Relaxed structures from a DFT study of interstitial C near the interface of SiO2 on the polar faces of 4H-SiC (model 3)

They can include metastable forms and reference structures, such as a clean host or a free molecule. Learned potentials proposed many of the starting structures, and made any amorphous part.

A periodic cell (C92H8O62Si119), relaxed in r2SCAN:
281
Lattice="11.0972 0 0 -0.4268 11.089 0 -0.2774 0.1456 26.3739" pbc="T T T"
C 4.11 4.486 0.584
C 3.256 7.475 0.567
C 0.021 0.04 0.727
C 8.015 0.775 0.653
C 5.016 1.512 0.671
C 1.942 2.173 0.722
C 10.108 2.999 0.703
C 7.119 3.752 0.656
C 1.135 5.21 0.717
C 6.296 6.697 0.738
C 5.493 9.633 0.655
C 9.279 5.954 0.774
C 0.314 8.162 0.768
C 8.491 8.973 0.802
C 2.4 10.399 0.819
Si 3.702 2.737 1.203
Si 2.847 5.727 1.239
Si 9.753 1.25 1.254
Si 6.721 2.015 1.289
Si 0.705 3.485 1.302
Si 8.831 4.23 1.303
Si 5.835 4.969 1.284
Si -0.124 6.445 1.345
Si 8.012 7.192 1.325
Si 4.996 7.929 1.277
Si 4.174 10.872 1.259
Si 2.01 8.647 1.35
Si 10.21 9.434 1.385
Si 7.155 10.172 1.353
Si 1.609 0.534 1.595
C 3.709 2.74 3.132
C 9.709 1.261 3.181
C 6.71 2.007 3.181
C 0.722 3.482 3.194
C 8.837 4.223 3.198
C 5.845 4.964 3.172
C 2.866 5.713 3.151
C -0.118 6.447 3.229
C 7.998 7.203 3.212
C 4.992 7.927 3.173
C 2.02 8.654 3.236
C 7.145 10.149 3.226
C 4.154 10.873 3.175
C 10.154 9.412 3.262
C 1.596 0.532 3.384
Si 6.283 0.284 3.834
Si 8.421 2.496 3.821
Si 5.42 3.241 3.799
Si 2.437 3.971 3.783
Si 10.548 4.723 3.839
Si 7.56 5.462 3.822
Si 4.569 6.199 3.802
Si 1.59 6.931 3.843
Si 6.705 8.418 3.832
Si 3.726 9.155 3.836
Si 3.328 1.029 3.861
Si 0.29 1.778 3.881
Si 9.706 7.683 3.865
Si 0.744 9.876 3.917
Si 8.859 10.638 3.858
C 6.284 0.28 5.732
C 8.42 2.5 5.723
C 5.426 3.24 5.705
C 2.439 3.95 5.671
C 10.558 4.728 5.737
C 7.562 5.463 5.722
C 4.572 6.195 5.695
C 1.596 6.936 5.735
C 6.702 8.412 5.73
C 3.724 9.158 5.73
C 3.313 1.019 5.75
C 0.297 1.77 5.761
C 9.7 7.682 5.761
C 0.731 9.894 5.786
C 8.846 10.632 5.755
Si 6.709 2.009 6.341
Si 3.724 2.745 6.345
Si 8.851 4.233 6.347
Si 5.85 4.971 6.337
Si 2.866 5.66 6.29
Si 4.993 7.915 6.349
Si 1.589 0.541 6.384
Si 9.693 1.269 6.371
Si 0.739 3.492 6.359
Si -0.108 6.455 6.377
Si 7.987 7.186 6.368
Si 2.015 8.673 6.366
Si 10.123 9.403 6.406
Si 7.135 10.131 6.367
Si 4.157 10.873 6.373
C 2.856 5.61 8.134
C 9.696 1.267 8.25
C 6.712 2.008 8.229
C 3.724 2.733 8.229
C 0.74 3.492 8.25
C 8.863 4.244 8.233
C 5.854 4.973 8.233
C 4.954 7.901 8.244
C 2.005 8.703 8.247
C 1.583 0.549 8.278
C -0.097 6.474 8.276
C 7.983 7.192 8.261
C 10.13 9.409 8.304
C 7.13 10.118 8.261
C 4.154 10.87 8.264
Si 3.181 7.34 8.711
Si 7.15 3.746 8.834
Si 10.974 0.052 8.925
Si 7.993 0.766 8.862
Si 5 1.512 8.866
Si 2.025 2.275 8.903
Si 10.133 2.991 8.864
Si 4.149 4.446 8.854
Si 1.171 5.218 8.88
Si 9.289 5.979 8.882
Si 6.262 6.707 8.886
Si 0.338 8.198 8.949
Si 8.428 8.905 8.924
Si 5.414 9.619 8.895
Si 2.442 10.414 8.906
C 3.059 6.948 10.437
C 8.007 0.774 10.74
C 10.138 2.99 10.749
C 7.176 3.759 10.7
C 10.971 0.083 10.845
C 5.021 1.5 10.753
C 2.033 2.325 10.819
C 4.205 4.347 10.759
C 1.156 5.2 10.792
C 9.336 6 10.774
C 6.294 6.719 10.787
C 8.455 8.908 10.849
C 5.47 9.666 10.794
C 2.423 10.57 10.801
C 0.364 8.257 10.883
C 3.417 7.982 11.227
Si 6.731 2.025 11.288
Si 8.89 4.257 11.311
Si 5.879 4.966 11.319
Si 1.572 0.64 11.447
Si 9.662 1.302 11.434
Si 0.717 3.508 11.411
Si 2.906 5.458 11.432
Si 7.177 10.156 11.413
Si 4.177 10.897 11.402
Si 3.781 2.705 11.466
Si -0.042 6.501 11.459
Si 8.035 7.162 11.464
Si 10.143 9.459 11.529
Si 5.172 7.994 11.599
Si 1.972 8.973 11.58
C 6.729 2.007 13.101
C 8.919 4.268 13.133
C 5.873 4.991 13.138
C 1.601 0.621 13.342
C 0.719 3.538 13.295
C 7.161 10.125 13.297
C 4.202 10.891 13.293
C 9.624 1.322 13.367
C 2.905 5.686 13.387
C -0.029 6.505 13.381
C 8.06 7.12 13.405
C 5.121 7.904 13.436
C 3.804 2.778 13.454
C 2.075 8.794 13.505
C 10.158 9.486 13.504
Si 6.336 0.347 13.792
Si 3.364 1.032 13.934
Si 0.244 1.827 13.866
Si 8.297 2.67 13.867
Si 5.661 3.305 13.903
Si 10.527 4.78 13.884
Si 7.556 5.272 13.898
Si 4.664 6.143 13.896
Si 2.407 3.928 14.035
Si 1.686 7.018 14.008
Si 9.755 7.697 14.034
Si 6.814 8.373 13.961
Si 3.886 9.19 14.038
Si 8.789 10.693 14.029
Si 0.79 10.04 14.126
C 7.181 3.735 15.121
O 6.443 0.567 15.41
O 0.101 1.914 15.479
O 10.201 4.841 15.511
O 4.836 5.912 15.509
H 9.767 7.66 15.517
O 3.424 0.847 15.556
O 1.872 7.184 15.649
O 6.805 8.298 15.588
O 2.072 3.679 15.673
O 4.271 9.188 15.667
O 8.466 10.728 15.665
O 0.97 10.306 15.77
H 7.192 3.727 16.206
Si 1.035 2.7 16.534
Si 7.111 11.14 16.484
Si 2.394 0.211 16.628
Si 5.591 8.771 16.563
Si 10.512 4.924 17.093
Si 4.711 6.048 17.106
Si 1.886 6.781 17.218
O 6.313 9.999 17.344
O 1.733 1.511 17.361
O 0.567 5.952 17.447
O 7.894 1.26 17.475
O 0.037 3.492 17.528
O 3.178 5.883 17.542
O 5.227 7.533 17.538
O 5.517 4.861 17.823
O 2.719 10.56 17.834
O 9.319 5.511 18.023
O 1.829 7.889 18.397
Si 7.602 1.691 18.983
O 7.05 3.206 19.067
Si 5.724 4.113 19.238
Si 9.625 6.277 19.448
O 10.511 7.653 19.427
Si 2.583 10.538 19.446
O 4.468 3.175 19.646
O 6.528 0.699 19.702
Si 0.915 8.226 19.709
O 9.004 1.608 19.789
O 3.838 9.62 19.924
O 1.158 9.836 19.851
O 8.175 6.676 20.02
O 3.069 0.939 20.09
O 10.421 5.171 20.348
O 5.96 5.239 20.369
O 5.895 7.894 20.511
Si 3.851 2.183 20.781
Si 6.771 6.568 20.8
Si 4.783 8.942 21.047
O 1.375 7.61 21.147
Si 6.282 0.611 21.316
Si 9.06 1.69 21.396
O 5.034 1.557 21.696
O 2.914 3.044 21.766
O 9.421 3.187 21.838
Si 10.355 4.499 21.816
O 5.579 10.17 21.765
O 10.129 0.649 22
O 7.612 1.238 21.994
O 3.823 8.123 22.046
O 2.806 5.691 22.085
Si 2.476 7.268 22.285
O 0.692 4.154 22.444
O 7.103 6.407 22.38
Si 2.293 4.255 22.626
O 9.639 5.576 22.763
O 8.719 9.624 23.24
Si 8.253 5.997 23.43
Si 9.489 11.039 23.434
O 2.007 7.588 23.841
O -0.139 10.986 24.101
O 2.696 4.188 24.208
O 8.661 7.271 24.32
Si 8.04 8.731 24.41
O 9.024 0.821 24.454
O 7.771 4.893 24.478
O 6.434 8.602 24.503
O 7.129 2.416 24.648
O 5.275 4.133 24.587
O 5.952 11.091 24.646
O 4.073 6.404 24.742
O 3.944 9.109 24.669
Si 3.156 7.726 25.034
Si 3.914 4.821 25.096
Si 7.583 0.979 25.175
Si 6.751 3.867 25.178
Si 5.373 9.664 25.174
Si 0.808 0.374 25.545
O 1.345 1.95 25.675
O 8.514 9.44 25.776
O 1.733 10.534 25.768
H 4.752 1.636 25.946
H 9.853 3.165 25.978
H 0.803 5.355 25.992
H 6.04 6.841 26.017
H 0.034 8.32 26.044
H 9.035 6.113 26.06

A periodic cell (C92H8O62Si119, net moment 2 μB), relaxed in r2SCAN:
281
Lattice="11.0972 0 0 -0.4268 11.089 0 -0.2774 0.1456 26.3739" pbc="T T T"
C 8.046 0.798 0.649
C 4.138 4.503 0.587
C 3.289 7.491 0.574
C 0.052 0.06 0.728
C 5.044 1.533 0.677
C 1.973 2.192 0.732
C 10.143 3.019 0.709
C 7.149 3.769 0.66
C 1.169 5.226 0.722
C 6.328 6.714 0.735
C 5.523 9.653 0.654
C 9.314 5.97 0.767
C 0.347 8.179 0.767
C 8.524 8.99 0.795
C 2.429 10.418 0.82
Si 3.73 2.758 1.215
Si 2.879 5.744 1.245
Si 9.786 1.271 1.255
Si 6.752 2.034 1.292
Si 0.739 3.504 1.316
Si 8.863 4.248 1.303
Si 5.865 4.987 1.284
Si -0.09 6.461 1.345
Si 8.047 7.207 1.313
Si 5.029 7.948 1.277
Si 7.189 10.195 1.343
Si 4.203 10.893 1.26
Si 2.042 8.665 1.352
Si 10.243 9.452 1.383
Si 1.639 0.552 1.6
C 3.737 2.766 3.146
C 9.745 1.284 3.183
C 6.741 2.028 3.183
C 0.759 3.504 3.211
C 8.869 4.242 3.2
C 5.875 4.984 3.173
C 2.898 5.734 3.156
C -0.082 6.463 3.229
C 8.039 7.218 3.198
C 5.029 7.948 3.172
C 2.052 8.672 3.237
C 7.183 10.177 3.212
C 4.183 10.897 3.176
C 10.191 9.431 3.26
C 1.629 0.552 3.39
Si 6.315 0.304 3.83
Si 8.453 2.515 3.823
Si 5.45 3.262 3.805
Si 2.471 4.002 3.806
Si 10.58 4.742 3.847
Si 7.591 5.481 3.819
Si 4.6 6.218 3.803
Si 1.624 6.948 3.847
Si 6.754 8.442 3.805
Si 3.757 9.178 3.831
Si 3.358 1.055 3.871
Si 0.326 1.799 3.892
Si 9.745 7.701 3.857
Si 0.78 9.895 3.921
Si 8.896 10.661 3.852
C 6.313 0.299 5.728
C 8.449 2.517 5.726
C 5.453 3.261 5.71
C 2.473 3.996 5.709
C 10.586 4.744 5.747
C 7.591 5.481 5.721
C 4.604 6.221 5.696
C 1.625 6.954 5.739
C 6.772 8.443 5.682
C 3.757 9.18 5.723
C 8.89 10.657 5.745
C 3.342 1.051 5.763
C 0.336 1.792 5.776
C 9.745 7.699 5.752
C 0.772 9.912 5.793
Si 6.733 2.027 6.343
Si 5.875 4.99 6.339
Si 2.898 5.713 6.336
Si 8.034 7.208 6.346
Si 5.074 7.954 6.284
Si 7.18 10.158 6.346
Si 1.625 0.556 6.402
Si 9.728 1.291 6.374
Si 3.752 2.779 6.367
Si 0.771 3.517 6.38
Si 8.875 4.248 6.351
Si -0.075 6.468 6.383
Si 2.048 8.68 6.371
Si 10.16 9.421 6.399
Si 4.182 10.896 6.373
C 5.113 7.965 8.125
C 6.723 2.023 8.229
C 8.876 4.251 8.237
C 5.864 4.992 8.236
C 2.889 5.72 8.221
C 8.045 7.209 8.232
C 7.183 10.155 8.235
C 1.618 0.547 8.304
C 9.728 1.286 8.252
C 3.737 2.782 8.259
C 0.773 3.514 8.275
C -0.072 6.475 8.285
C 2.043 8.673 8.259
C 10.163 9.423 8.294
C 4.165 10.891 8.264
Si 3.413 7.462 8.676
Si 7.155 3.758 8.837
Si 6.341 6.721 8.838
Si 10.996 0.06 8.931
Si 8.019 0.793 8.855
Si 5.002 1.539 8.875
Si 2.044 2.278 8.928
Si 10.152 3.006 8.877
Si 4.144 4.51 8.904
Si 1.197 5.239 8.923
Si 9.315 5.981 8.88
Si 8.457 8.924 8.91
Si 5.473 9.671 8.852
Si 2.463 10.377 8.931
Si 0.344 8.197 8.95
C 3.76 7.539 10.406
C 8.002 0.792 10.73
C 7.139 3.758 10.704
C 6.404 6.7 10.729
C 5.492 9.713 10.749
C 10.967 0.069 10.849
C 4.973 1.529 10.764
C 2.029 2.273 10.847
C 10.119 2.981 10.76
C 4.106 4.508 10.822
C 1.115 5.174 10.834
C 9.327 5.973 10.768
C 8.43 8.919 10.83
C 2.431 10.365 10.848
C 0.243 8.227 10.882
Si 6.705 2.024 11.287
Si 8.862 4.246 11.319
Si 5.857 5.001 11.315
Si 9.65 1.297 11.433
Si 0.694 3.472 11.438
Si 8.061 7.156 11.438
C 2.801 7.289 11.353
Si 5.217 7.977 11.351
Si 7.165 10.178 11.388
Si 4.157 10.875 11.402
Si 1.586 0.549 11.467
Si 3.743 2.768 11.494
Si -0.102 6.469 11.476
Si 10.091 9.456 11.526
Si 2.737 5.532 11.673
Si 1.847 8.764 11.681
C 6.691 2 13.098
C 8.886 4.259 13.146
C 5.833 4.989 13.133
C 4.994 7.883 13.229
C 0.681 3.502 13.332
C 7.113 10.12 13.264
C 4.162 10.878 13.289
C 1.569 0.583 13.358
C 9.582 1.301 13.359
C -0.086 6.489 13.399
C 8.009 7.115 13.369
C 3.765 2.765 13.492
C 10.11 9.471 13.502
C 2.816 5.607 13.602
C 1.996 8.761 13.583
Si 6.293 0.337 13.778
Si 6.716 8.36 13.845
Si 0.2 1.786 13.874
Si 8.258 2.656 13.867
Si 5.624 3.299 13.905
Si 10.494 4.761 13.91
Si 7.513 5.27 13.892
Si 4.609 6.136 13.88
Si 3.326 1.007 13.951
Si 9.688 7.689 14.034
Si 3.818 9.161 13.976
Si 8.74 10.669 14.014
Si 2.35 3.866 14.146
Si 1.6 6.987 14.12
Si 0.734 10.016 14.165
C 7.143 3.73 15.119
O 6.406 0.563 15.396
O 0.033 1.819 15.488
O 10.223 4.853 15.546
O 4.898 5.988 15.489
H 9.679 7.651 15.517
O 6.687 8.272 15.47
O 3.361 0.811 15.575
O 4.207 9.119 15.605
O 8.421 10.695 15.648
O 1.987 3.568 15.762
O 1.661 7.171 15.759
O 0.894 10.276 15.807
H 7.149 3.723 16.204
Si 5.535 8.751 16.506
Si 7.072 11.121 16.463
Si 2.34 0.161 16.65
Si 0.922 2.596 16.584
Si 10.49 4.865 17.141
Si 4.729 6.06 17.086
Si 1.844 6.706 17.295
O 6.27 9.965 17.291
O 1.638 1.422 17.415
O 7.871 1.225 17.466
O -0.126 3.37 17.541
O 3.195 5.866 17.487
O 5.218 7.546 17.537
O 0.629 5.749 17.619
O 5.528 4.87 17.808
O 2.705 10.517 17.836
O 9.302 5.534 18.02
O 1.82 7.812 18.474
Si 7.593 1.673 18.971
O 7.042 3.19 19.043
Si 5.723 4.107 19.219
O 10.49 7.658 19.447
Si 2.578 10.524 19.45
Si 9.612 6.278 19.456
O 4.465 3.169 19.624
O 6.524 0.682 19.698
O 8.996 1.6 19.778
Si 0.895 8.213 19.754
O 3.836 9.614 19.93
O 1.155 9.822 19.864
O 8.163 6.674 20.03
O 3.069 0.932 20.082
O 10.41 5.167 20.346
O 5.959 5.222 20.363
O 5.876 7.876 20.53
Si 3.852 2.181 20.767
Si 6.759 6.554 20.808
Si 4.773 8.937 21.058
O 1.326 7.621 21.209
Si 6.281 0.603 21.313
Si 9.059 1.687 21.385
O 5.036 1.558 21.684
O 2.922 3.053 21.753
O 9.414 3.186 21.828
Si 10.356 4.493 21.813
O 5.574 10.165 21.771
O 10.143 0.661 21.99
O 7.615 1.226 21.987
O 2.793 5.702 22.093
O 3.8 8.132 22.056
Si 2.459 7.275 22.314
O 0.694 4.143 22.441
O 7.098 6.388 22.386
Si 2.296 4.255 22.624
O 9.646 5.572 22.763
O 8.754 9.641 23.238
Si 8.263 6.004 23.428
Si 9.518 11.061 23.43
O 2.014 7.595 23.875
O -0.109 11.023 24.098
O 2.715 4.192 24.204
O 8.68 7.286 24.301
O 9.047 0.839 24.449
Si 8.071 8.749 24.405
O 7.791 4.913 24.494
O 6.465 8.625 24.503
O 7.154 2.436 24.643
O 5.295 4.141 24.591
O 5.975 11.111 24.647
O 4.092 6.412 24.741
O 3.972 9.117 24.671
Si 3.183 7.737 25.046
Si 3.932 4.829 25.094
Si 7.609 0.999 25.171
Si 6.772 3.881 25.183
Si 5.398 9.682 25.173
Si 0.838 0.399 25.546
O 1.377 1.974 25.684
O 8.555 9.451 25.77
O 1.762 10.556 25.768
H 4.776 1.664 25.952
H 9.898 3.189 25.984
H 0.838 5.364 25.997
H 6.066 6.856 26.013
H 0.068 8.334 26.043
H 9.077 6.121 26.052

A periodic cell (C92H8O62Si119, charge -1, net moment 1 μB), relaxed in r2SCAN:
281
Lattice="11.0972 0 0 -0.4268 11.089 0 -0.2774 0.1456 26.3739" pbc="T T T"
C 8.034 0.796 0.644
C 4.127 4.5 0.579
C 3.276 7.489 0.563
C 5.511 9.651 0.645
C 0.039 0.058 0.721
C 5.033 1.531 0.667
C 1.96 2.191 0.72
C 10.128 3.016 0.702
C 7.137 3.766 0.653
C 1.155 5.224 0.711
C 6.315 6.711 0.725
C 9.3 5.965 0.759
C 0.331 8.177 0.757
C 8.51 8.989 0.788
C 2.417 10.416 0.811
Si 3.719 2.755 1.208
Si 2.865 5.741 1.238
Si 9.773 1.269 1.255
Si 6.738 2.031 1.291
Si 0.724 3.502 1.308
Si 8.85 4.245 1.303
Si 5.854 4.984 1.28
Si -0.105 6.458 1.339
Si 8.035 7.204 1.308
Si 5.017 7.945 1.271
Si 2.027 8.663 1.343
Si 7.176 10.193 1.341
Si 4.191 10.892 1.254
Si 10.228 9.449 1.379
Si 1.628 0.552 1.593
C 3.726 2.761 3.133
C 2.884 5.729 3.141
C 9.73 1.281 3.178
C 6.728 2.025 3.179
C 0.743 3.501 3.198
C 8.855 4.239 3.196
C 5.864 4.98 3.163
C -0.099 6.46 3.218
C 8.025 7.214 3.188
C 5.016 7.946 3.16
C 2.036 8.671 3.222
C 7.168 10.175 3.204
C 4.171 10.896 3.164
C 10.172 9.429 3.25
C 1.616 0.553 3.379
Si 6.301 0.301 3.831
Si 8.439 2.512 3.825
Si 5.437 3.259 3.804
Si 2.456 3.993 3.793
Si 10.566 4.739 3.844
Si 7.577 5.479 3.82
Si 4.587 6.214 3.792
Si 1.608 6.946 3.834
Si 6.744 8.44 3.799
Si 3.743 9.177 3.82
Si 3.345 1.051 3.868
Si 0.311 1.797 3.89
Si 9.729 7.698 3.857
Si 0.76 9.897 3.909
Si 8.88 10.658 3.854
C 6.299 0.295 5.725
C 8.435 2.515 5.724
C 5.441 3.259 5.705
C 2.457 3.98 5.683
C 10.572 4.741 5.74
C 7.577 5.479 5.718
C 4.591 6.215 5.675
C 1.608 6.951 5.716
C 9.727 7.696 5.749
C 6.763 8.441 5.666
C 3.741 9.18 5.702
C 8.87 10.654 5.744
C 3.33 1.046 5.756
C 0.319 1.79 5.77
C 0.746 9.919 5.767
Si 6.72 2.024 6.348
Si 5.86 4.991 6.345
Si 2.882 5.697 6.303
Si 5.064 7.953 6.262
Si 2.021 8.688 6.338
Si 1.61 0.554 6.399
Si 9.713 1.288 6.379
Si 3.74 2.775 6.366
Si 0.759 3.514 6.378
Si 8.862 4.247 6.355
Si -0.089 6.467 6.382
Si 8.014 7.205 6.357
Si 10.143 9.419 6.4
Si 7.161 10.15 6.357
Si 4.168 10.889 6.376
C 5.09 7.961 8.081
C 6.712 2.019 8.23
C 8.866 4.25 8.236
C 5.851 4.994 8.237
C 2.866 5.69 8.16
C 8.017 7.204 8.243
C 2.001 8.693 8.197
C 7.158 10.142 8.246
C 1.607 0.546 8.297
C 9.714 1.282 8.254
C 3.729 2.78 8.254
C 0.763 3.512 8.27
C -0.085 6.473 8.278
C 10.145 9.42 8.291
C 4.154 10.883 8.263
Si 3.35 7.455 8.562
Si 7.144 3.759 8.844
Si 10.987 0.056 8.931
Si 8.003 0.78 8.863
Si 4.991 1.531 8.881
Si 2.038 2.276 8.926
Si 10.145 3.006 8.878
Si 4.133 4.516 8.905
Si 1.197 5.243 8.914
Si 9.3 5.984 8.887
Si 6.292 6.731 8.873
Si 0.339 8.198 8.941
Si 8.44 8.915 8.921
Si 5.439 9.637 8.877
Si 2.453 10.369 8.928
C 3.751 7.487 10.219
C 7.996 0.768 10.736
C 7.149 3.75 10.708
C 10.972 0.065 10.844
C 4.976 1.525 10.768
C 2.035 2.273 10.842
C 10.138 2.989 10.76
C 4.116 4.51 10.82
C 1.176 5.218 10.828
C 9.332 5.979 10.774
C 6.366 6.702 10.772
C 8.44 8.907 10.84
C 5.447 9.655 10.783
C 2.433 10.361 10.842
C 0.302 8.224 10.872
Si 6.708 2.015 11.289
Si 8.873 4.249 11.319
Si 5.864 4.998 11.326
Si 9.655 1.292 11.427
Si 0.729 3.501 11.429
Si 5.029 7.895 11.421
Si 7.141 10.137 11.402
Si 4.159 10.86 11.409
Si 1.597 0.541 11.459
Si 3.749 2.777 11.49
Si -0.073 6.479 11.469
Si 8.039 7.151 11.457
C 3.116 7.385 11.487
Si 10.122 9.441 11.52
Si 2.807 5.634 11.682
Si 1.941 8.712 11.685
C 6.706 1.997 13.102
C 8.904 4.259 13.148
C 5.846 4.987 13.148
C 0.705 3.512 13.325
C 5.089 7.895 13.346
C 7.14 10.119 13.282
C 4.178 10.872 13.303
C 1.587 0.582 13.353
C 9.603 1.306 13.352
C -0.06 6.491 13.393
C 8.04 7.113 13.396
C 3.779 2.765 13.493
C 10.134 9.469 13.498
C 2.846 5.619 13.625
C 2.028 8.759 13.605
Si 6.311 0.331 13.782
Si 3.344 1.006 13.948
Si 0.223 1.792 13.858
Si 8.277 2.655 13.864
Si 5.639 3.298 13.909
Si 10.516 4.768 13.899
Si 7.531 5.269 13.897
Si 4.643 6.154 13.915
Si 6.769 8.363 13.907
Si 9.72 7.686 14.034
Si 3.863 9.15 14.016
Si 8.766 10.676 14.009
Si 2.374 3.881 14.141
Si 1.626 6.989 14.12
Si 0.76 10.009 14.155
C 7.166 3.724 15.123
O 6.422 0.561 15.404
O 0.053 1.828 15.475
O 10.258 4.866 15.543
O 4.936 5.965 15.528
H 9.731 7.657 15.518
O 6.784 8.305 15.545
O 3.368 0.821 15.579
O 4.256 9.142 15.658
O 8.452 10.727 15.651
O 2.003 3.577 15.764
O 1.667 7.161 15.771
O 0.9 10.282 15.806
H 7.176 3.715 16.209
Si 5.591 8.767 16.54
Si 7.099 11.136 16.463
Si 2.342 0.167 16.642
Si 0.938 2.602 16.572
Si 10.517 4.869 17.134
Si 4.759 6.078 17.112
Si 1.858 6.708 17.302
O 6.31 9.996 17.329
O 1.643 1.427 17.415
O 7.882 1.255 17.466
O -0.115 3.369 17.536
O 3.223 5.899 17.524
O 0.654 5.739 17.648
O 5.267 7.555 17.568
O 5.545 4.882 17.847
O 2.697 10.523 17.84
O 9.32 5.536 18.011
O 1.812 7.824 18.476
Si 7.598 1.679 18.972
O 7.05 3.195 19.083
Si 5.727 4.109 19.245
Si 9.61 6.276 19.447
Si 2.57 10.525 19.448
O 10.481 7.661 19.456
O 4.467 3.166 19.637
O 6.528 0.686 19.699
O 9 1.596 19.783
Si 0.888 8.217 19.753
O 3.829 9.616 19.932
O 1.148 9.825 19.876
O 8.155 6.66 20.016
O 3.064 0.93 20.091
O 5.953 5.214 20.404
O 10.401 5.168 20.35
O 5.875 7.874 20.529
Si 3.85 2.176 20.772
Si 6.759 6.554 20.809
Si 4.769 8.935 21.053
O 1.32 7.619 21.209
Si 6.281 0.6 21.31
Si 9.056 1.686 21.387
O 5.034 1.55 21.69
O 2.921 3.047 21.761
O 9.409 3.185 21.835
Si 10.35 4.492 21.815
O 5.574 10.161 21.767
O 10.141 0.66 21.991
O 7.613 1.222 21.99
O 2.787 5.698 22.087
O 3.798 8.127 22.051
Si 2.455 7.272 22.308
O 0.691 4.138 22.436
O 7.111 6.411 22.387
Si 2.292 4.253 22.622
O 9.649 5.568 22.774
O 8.741 9.639 23.231
Si 8.265 6.007 23.433
Si 9.507 11.056 23.429
O 2.007 7.592 23.869
O -0.121 11.012 24.095
O 2.706 4.193 24.202
O 8.681 7.288 24.307
O 9.037 0.837 24.444
Si 8.059 8.748 24.401
O 7.778 4.913 24.488
O 6.453 8.62 24.492
O 7.146 2.434 24.636
O 5.286 4.138 24.583
O 5.968 11.107 24.638
O 4.085 6.41 24.732
O 3.964 9.114 24.662
Si 3.174 7.734 25.041
Si 3.924 4.828 25.092
Si 7.598 0.997 25.169
Si 6.762 3.878 25.18
Si 5.389 9.679 25.168
Si 0.824 0.396 25.542
O 1.361 1.972 25.671
O 8.536 9.458 25.762
O 1.751 10.556 25.758
H 4.768 1.662 25.942
H 9.878 3.184 25.977
H 0.822 5.362 25.986
H 9.064 6.112 26.046
H 6.055 6.851 26.004
H 0.049 8.332 26.033
